Simulation summary

rev-vdW-DF2 run on Al(CH3CH(CH2)CH3)Cl2 adsorbate on the Al-terminated ZrAl3(110) surface (D0₂₃ structure) finished: zero-point energy change on adsorption = -0.01 eV, net Bader charge on the adsorbate = -1.13 e, work function change on adsorption (one adsorbate per 1.47 nm²) = 0.22 eV, highest harmonic wavenumber of the adsorbate = 2990 cm-1